reaction Ir(MeCp)(chd)* → Ir(MeCp)* + chd* on Ir(111) precovered with 5.6 CO per nm², 1.61 nm² cell, chd: 1,3-cyclohexadiene by RPBE//rev-vdW-DF2 (remark: any barrier to entering the layer is left out; DFT didn't follow the whole path) => E<sub>TS</sub> relative to the gas-phase reactant 2.64 eV